DFT results

Task: estimate the r²SCAN result for an O atom (bonded to 1 Ga and 2 Zn; 3.00 Å from the defect) at an O vacancy holding one H (charge +1; as H on metal; the missing O was bonded to 2 Ga and 1 Zn; nearest metals Ga at 1.5 Å, Ga at 2.1 Å, Zn at 2.3 Å, Ga at 3.3 Å and Ga at 3.4 Å) in amorphous Ga-Zn mixed oxide with a molar Ga-to-Zn ratio of 1:1 (remark: not checked against measurements; a learned potential made the glass; without the cell's charged background, about 0.2 eV higher per unit of positive charge; with the core hole its sign may differ).
Answer: ΔE_B(O 1s, initial state) with respect to the pristine-film O average -0.46 eV and initial-state contribution to the O 1s binding energy shift, referenced to the same atom with no defect present 0.10 eV